With r2SCAN meta-GGA, we obtain for tetragonal Sc<sub>3</sub>AgZn<sub>2</sub> intermetallic (space group P4/mmm) a ρλ along the worst axis of 14.3 ×10⁻¹⁶ Ω m².
Calculations on tetragonal copper tin arsenide (Cu<sub>5</sub>SnAs) (space group P4/mmm) with r2SCAN meta-GGA yield a ρλ along the worst axis of 13.4 ×10⁻¹⁶ Ω m².
With r2SCAN meta-GGA, we obtain for tetragonal Cr<sub>6</sub>MnFe intermetallic (space group P4/mmm) a ρλ along the worst axis of 32.8 ×10⁻¹⁶ Ω m² and a spin polarisation of the current of -96 %.
With r2SCAN meta-GGA, we obtain for monoclinic AgAu<sub>4</sub>Sn intermetallic (space group C2/m) a ρλ along the worst axis of 11.9 ×10⁻¹⁶ Ω m².
With r2SCAN meta-GGA, we obtain for monoclinic La<sub>2</sub>PtAgZn intermetallic (space group P2<sub>1</sub>/m) a ρλ along the worst axis of 34.0 ×10⁻¹⁶ Ω m².
Calculations on trigonal Mg<sub>3</sub>RhCu<sub>2</sub> intermetallic (space group P-3m1) with r2SCAN meta-GGA yield a ρλ along the worst axis of 9.19 ×10⁻¹⁶ Ω m².
With r2SCAN meta-GGA, we obtain for monoclinic MnCoZn<sub>4</sub> intermetallic (space group C2/m) a ρλ along the worst axis of 30.5 ×10⁻¹⁶ Ω m².
With r2SCAN meta-GGA, we obtain for SrIn4Ge2 (space group Cmmm) a ρλ along the worst axis of 17.4 ×10⁻¹⁶ Ω m².
Calculations on tetragonal Pd<sub>12</sub>GaSn<sub>3</sub> intermetallic (space group P4/mmm) with r2SCAN meta-GGA yield a ρλ along the worst axis of 18.6 ×10⁻¹⁶ Ω m².
Calculations on monoclinic FeCoPt<sub>3</sub> intermetallic (space group P2<sub>1</sub>/m) with r2SCAN meta-GGA yield a ρλ along the worst axis of 16.3 ×10⁻¹⁶ Ω m² and a spin polarisation of the current of 75 %.
Calculations on tetragonal NbNi<sub>5</sub>Ga<sub>4</sub> intermetallic (space group P4/mmm) with r2SCAN meta-GGA yield a ρλ along the worst axis of 12.7 ×10⁻¹⁶ Ω m².
Calculations on orthorhombic magnesium iridium silicide (Mg<sub>2</sub>Ir<sub>5</sub>Si<sub>3</sub>) (space group Cmc2<sub>1</sub>) with r2SCAN meta-GGA yield a ρλ along the worst axis of 36.3 ×10⁻¹⁶ Ω m².
With r2SCAN meta-GGA, we obtain for PrRu2Ge2 (praseodymium ruthenium germanide) (space group I4/mmm) a ρλ along the worst axis of 21.1 ×10⁻¹⁶ Ω m².
Calculations on monoclinic NiAu<sub>6</sub>Zn<sub>3</sub> intermetallic (space group P2<sub>1</sub>/m) with r2SCAN meta-GGA yield a ρλ along the worst axis of 14.9 ×10⁻¹⁶ Ω m².
With r2SCAN meta-GGA, we obtain for CrMn2CoN (space group P4/mmm) a ρλ along the worst axis of 22.3 ×10⁻¹⁶ Ω m² and a spin polarisation of the current of 29 %.
With r2SCAN meta-GGA, we obtain for Ca4Ni3In16 (space group P4/mmm) a ρλ along the worst axis of 27.1 ×10⁻¹⁶ Ω m².